Computed values

Compound; Symmetry; Theory; Result
Y₄Co₂InGe₄; C2/m; r²SCAN; "4d-projected electron count per Y site in the occupied bands 2.2; centre of gravity of the occupied Y 4d states with respect to the Fermi energy -2.41 eV; 3d-projected electron count per Co site in the occupied bands 7.9; centre of gravity of the occupied Co 3d states with respect to the Fermi energy -1.98 eV; 5s-projected electron count per In site in the occupied bands 1.1; centre of gravity of the occupied In 5s states with respect to the Fermi energy -5.95 eV"
Sr₂Ni₃IrSn₄; P-4m2; r²SCAN; "3d-projected electron count per Ni site in the occupied bands 9.0; centre of gravity of the occupied Ni 3d states with respect to the Fermi energy -1.71 eV; 5d-projected electron count per Ir site in the occupied bands 8.3; centre of gravity of the occupied Ir 5d states with respect to the Fermi energy -2.58 eV; 5s-projected electron count per Sn site in the occupied bands 1.5; centre of gravity of the occupied Sn 5s states with respect to the Fermi energy -7.68 eV"
Ca₂MoN₃; C2/c; r²SCAN; "4d-projected electron count per Mo site in the occupied bands 4.1; centre of gravity of the occupied Mo 4d states with respect to the Fermi energy -4.97 eV; 2p-projected electron count per N site in the occupied bands 4.3; centre of gravity of the occupied N 2p states with respect to the Fermi energy -3.96 eV"
MoMn3Ga2C2; P3m1; r²SCAN; "4d-projected electron count per Mo site in the occupied bands 5.2; centre of gravity of the occupied Mo 4d states with respect to the Fermi energy -3.68 eV; 3d-projected electron count per Mn site in the occupied bands 5.6; centre of gravity of the occupied Mn 3d states with respect to the Fermi energy -3.05 eV; 4s-projected electron count per Ga site in the occupied bands 1.2; centre of gravity of the occupied Ga 4s states with respect to the Fermi energy -6.98 eV"